Formula; Symmetry; Case; Method; Remark; Result
hexagonal Mo1 Nb1 S2 Se2; P-6m2, no. 187; Sb on the Mo site, substitution level 1/4; rev-vdW-DF2; -; DOS near EF (about ±0.4 eV) 0.615 states/eV per atom
Ta2VCN2; Amm2; (010) surface, 13.6 Å film; DFT-PBE; -; E_surf 3.25 J/m²
rhombohedral Al2 C1 Te1; R3m, no. 160; Cd on the Al site (4-fold site), substitution level 1/32; DFT-PBE; -; "computed largest spacing between adjacent energy levels near the Fermi level 0.228 eV; computed energy gap between occupied and unoccupied states 0.000 eV"
tetragonal Al4 Cu1 Ru1; I422, no. 97; -; DFT (LDA); -; DOS near EF (about ±0.2 eV) 0.492 states/eV per atom
Hf2TiVO8; Pm; P substituting for O (site 3 of 8), 1 in 16; DFT-r2SCAN; -; "M_tot per cell 1 μ_B; max. atomic spin moment ms 0.697 μ_B"
tetragonal Ba2 Mg4 Pb3 Sb1; P-4m2, no. 115; -; PW91; doubtful: it includes the strain energy of another functional's geometry; energy of mixing ΔE_mix (reference states: BaMg2Pb2 and BaMg2Sb2, both in space group P4/nmm) 3.913 meV/atom
monoclinic Cd1 Mg3 O4; Pm, no. 6; -; DFT-PBEsol; -; computed E_gap 1.71 eV
GaAl5P6; C222; neutral Al-on-P antisite (next to 3 Al and 1 Ga), 24-atom cell, from the pure elements; PW91; doubtful: it includes the strain energy of another functional's geometry; formation energy 3.68 eV
monoclinic N4 Ti3 Zr1; C2/m, no. 12; -; DFT-PBEsol; -; DOS near EF (about ±0.4 eV) 0.401 states/eV per atom
monoclinic Al1 Cu2 In1 O4; C2/m, no. 12; -; SevenNet-0 (machine-learned potential); -; cell volume per atom 12.3 Å³/atom
Ti2Cl3Br3; Cm; sheet, 1 layer; PBE+D3(BJ); -; max. atomic spin moment ms 0.836 μ_B
monoclinic Hf1 S4 Zr1; P21/m, no. 11; ultrathin sheet, number of layers: 1; r²SCAN+rVV10; -; electron affinity 5.26 eV
orthorhombic C1 N5 Zr6(010) slab; Cmmm, no. 65; thickness t = 13.7 Å; DFT-PBE; -; work function φ 2.04 eV
AsGaSe2Te; Cm; sheet, 1 layer; rev-vdW-DF2; doubtful; work function φ 5.46 eV
wurtzite aluminium phosphide(11-20) slab; P63mc, no. 186; thickness t = 11.7 Å; DFT (LDA); doubtful: it includes the strain energy of another functional's geometry; E_surf 1.04 J/m²
triclinic Ge1 O3 S1 Si1; P1, no. 1; -; DFT-r2SCAN; -; electron effective mass 0.52 m_0
orthorhombic C4 Cr1 Mo1 W2; Pmm2, no. 25; Re on the W site (site 1 of 2), 25% Re-doped; DFT-r2SCAN; -; "unit cell dimension a 2.872 Å; cell parameter along the b axis 5.555 Å; cell length c 4.955 Å; average distance from the impurity site to the 6 nearest atoms 2.182 Å; ΔV_atom/V_atom -0.724 %"
3C-aluminum nitride(110) slab; -; thickness t = 6.2 Å; DFT-PBE; doubtful: it includes the strain energy of another functional's geometry; E_surf 2.23 J/m²
trigonal As1 Br1 Cd2(11-20) slab; P3m1, no. 156; thickness t = 8.9 Å; PBE+D3(BJ); doubtful: it includes the strain energy of another functional's geometry; E_surf 0.29 J/m²
Ga2 S1 Se1; -; neutral S on the Se site in a sheet, 32-atom host supercell, chemical potentials taken from the elemental phases; DFT-PBEsol; -; formation energy -0.22 eV
zinc-blende SiGe; F-43m; (110) surface, 9.8 Å film, hydrogen-capped; DFT (LDA); -; electron affinity 3.65 eV
cubic Rb2HfI6; -; -; r²SCAN+D3(BJ)-ATM; doubtful: it includes the strain energy of another functional's geometry; enthalpy of formation -1.63 eV per atom
orthorhombic O4 Si1 Sn1(110) slab; C2221, no. 20; thickness t = 10.2 Å; DFT-r2SCAN; -; "mean nearest-neighbour distance 1.687 Å; slab thickness d between the centres of the outermost atoms 7.829 Å; separation of the closest pair of atoms 1.592 Å"
GeSb2Te4; R3m; sheet, 1 layer; vdW-DF-C09; doubtful; valence band maximum below the vacuum level 4.67 eV